DFT results

Formula & Space group & Case & Theory & Remark & Result \\
\hline
Al3Pd5 & P63/mcm, no. 193 & neutral Al self-interstitial (Al_i), 32-atom cell, Al-rich & MS2 & doubtful: it includes the strain energy of another functional's geometry & E_f -1.3 eV \\
CoFeB2 & Amm2, no. 38 & Mn substituting for Fe (Mn_Fe), 1 in 6 & DFT (PBEsol) & - & N(E) within ~0.4 eV of E_F 0.733 states/eV per atom; spin polarisation in the vicinity of the Fermi level -22.44 %; net spin magnetisation per cell 5.37 μB; highest spin magnetic moment among all atomic sites 1.385 μB \\
Al2CuCo2 & R-3m, no. 166 & Pt substituting for Co (Pt_Co), 1 in 14 & r2SCAN meta-GGA & - & substitution energy -1.2 eV \\
Nb2HfSb & Cmcm, no. 63 & - & AM05 & doubtful: it includes the strain energy of another functional's geometry & E_form -0.3 eV per atom \\
Au2Ag3 & I4/mmm & Cd substituting for Ag (next to 8 Ag and 4 Au), 1 in 15 & r2SCAN meta-GGA & - & substitution energy -0.3 eV \\
ZnRhSb & F-43m, no. 216 & - & r2SCAN+rVV10+SOC & - & N(E) within ~0.4 eV of E_F 0.511 states/eV per atom \\
Sn2ZnLu & P4/nmm, no. 129 & (100) face, 6.4 Å film & DFT-LDA & - & work function Φ 4.5 eV \\
HfTiNi2Cu2In2 & P-4m2 & Sn substituting for In (site 1 of 2), 1 in 8 & r2SCAN meta-GGA & - & N(E) within ~0.4 eV of E_F 0.408 states/eV per atom \\
AlIn5P5As & Pm, no. 6 & Ga substituting for In (Ga_In) (site 1 of 5), 1 in 20 & r2SCAN meta-GGA & - & calculated largest energy gap near the Fermi level 1.130 eV; calculated occupied-unoccupied gap 1.130 eV \\
ZrCuIn & F-43m & - & DFT (PBEsol) & - & mean atomic volume 19 Å^3/atom \\
Fe4MoTa & P-3m1, no. 164 & (10-10) face, 12.1 Å film & r2SCAN meta-GGA & doubtful & work function Φ 4.4 eV \\
Cu2Pt & - & (001) thin film, about 11 Å thick & HSE06 hybrid DFT & - & N(E) within ~0.2 eV of E_F 0.301 states/eV per atom \\
TaScMg2O6 & R3, no. 146 & - & HSE06 hybrid DFT & - & calculated largest energy gap near the Fermi level 6.147 eV; calculated occupied-unoccupied gap 6.147 eV \\
Al4YMg & P-3m1, no. 164 & (10-10) face, 14.3 Å film & HSEsol & doubtful: it includes the strain energy of another functional's geometry & E_surf 1.1 J/m^2 \\
ZnRb2Ge & Cmcm, no. 63 & - & r2SCAN meta-GGA & - & electron effective mass 0.35 m₀ \\
AlNi3Ta2 & P63/mmc, no. 194 & (10-10) face, 12.6 Å film & DFT-LDA & - & work function Φ 4.1 eV \\